First-principles data

| formula | symmetry | theory | result |
|---|---|---|---|
| Ti4V3Mo4 | C2/m | r2SCAN | mean Bader basin volume (Ti) 11.3 Å³; mean Bader basin volume (V) 13.2 Å³; mean Bader basin volume (Mo) 21.1 Å³ |
| tetragonal Ag4 Ba2 In1 Zn3 | P$\bar{4}$m2 | r2SCAN | mean Bader basin volume (Ba) 27.5 Å³; mean Bader basin volume (Ag) 25.6 Å³; mean Bader basin volume (Zn) 19.7 Å³; mean Bader basin volume (In) 25.5 Å³ |
| tetragonal Sc1 Zn4 | I4/mmm | r2SCAN | mean Bader basin volume (Sc) 12.7 Å³; mean Bader basin volume (Zn) 17.3 Å³ |
| trigonal Bi1 Pd1 Ti2 | P$\bar{3}$m1 | r²SCAN+rVV10 | mean Bader basin volume (Ti) 13.1 Å³; mean Bader basin volume (Pd) 23.0 Å³; mean Bader basin volume (Bi) 34.4 Å³ |
| orthorhombic Fe1 Mn1 Ru2 | Imm2 | r2SCAN | mean Bader basin volume (Mn) 10.3 Å³; mean Bader basin volume (Fe) 10.9 Å³; mean Bader basin volume (Ru) 15.7 Å³ |
| trigonal Fe12 P7 Pr2 | P3 | r2SCAN | mean Bader basin volume (Pr) 17.6 Å³; mean Bader basin volume (Fe) 11.0 Å³; mean Bader basin volume (P) 16.3 Å³ |
| C12H26N2O10 | P-1 | r²SCAN+rVV10 | mean Bader basin volume (C) 6.8 Å³; mean Bader basin volume (H) 4.6 Å³; mean Bader basin volume (O) 16.4 Å³; mean Bader basin volume (N) 12.3 Å³ |
| tetragonal Ce4 Se3 Sn1 | I4/mmm | r²SCAN+rVV10 | mean Bader basin volume (Ce) 23.0 Å³; mean Bader basin volume (Sn) 40.3 Å³; mean Bader basin volume (Se) 33.1 Å³ |
| hexagonal Au3 Mg5 Sn1 | P6$_{3}$/mcm | r2SCAN | mean Bader basin volume (Mg) 6.5 Å³; mean Bader basin volume (Au) 38.5 Å³; mean Bader basin volume (Sn) 26.4 Å³ |
| tetragonal Ba1 Ge2 Ni1 Pd1 | I$\bar{4}$m2 | r2SCAN | mean Bader basin volume (Ba) 26.5 Å³; mean Bader basin volume (Ni) 15.8 Å³; mean Bader basin volume (Pd) 20.6 Å³; mean Bader basin volume (Ge) 22.1 Å³ |
| Cu5Ag2 | C2/m | r2SCAN | mean Bader basin volume (Cu) 12.0 Å³; mean Bader basin volume (Ag) 16.1 Å³ |
| monoclinic Al1 Ba1 O5 Pa1 | C2/c | r2SCAN | mean Bader basin volume (Ba) 24.9 Å³; mean Bader basin volume (Al) 3.8 Å³; mean Bader basin volume (Pa) 15.7 Å³; mean Bader basin volume (O) 17.1 Å³ |
| Ca3IrZn3 | C2/m | r2SCAN | mean Bader basin volume (Ca) 15.8 Å³; mean Bader basin volume (Ir) 31.7 Å³; mean Bader basin volume (Zn) 28.3 Å³ |
| monoclinic K2 S6 Sn2 U1 | C2/m | r²SCAN+rVV10 | mean Bader basin volume (K) 21.8 Å³; mean Bader basin volume (U) 17.8 Å³; mean Bader basin volume (Sn) 22.0 Å³; mean Bader basin volume (S) 32.5 Å³ |
| monoclinic Fe2 Pd3 Pt2 | C2/m | r2SCAN | mean Bader basin volume (Fe) 10.1 Å³; mean Bader basin volume (Pd) 15.0 Å³; mean Bader basin volume (Pt) 18.2 Å³ |
| orthorhombic Cl9 Cs5 Nb2 S4 | Immm | r²SCAN+rVV10 | mean Bader basin volume (Cs) 37.2 Å³; mean Bader basin volume (Nb) 11.8 Å³; mean Bader basin volume (S) 24.0 Å³; mean Bader basin volume (Cl) 31.9 Å³ |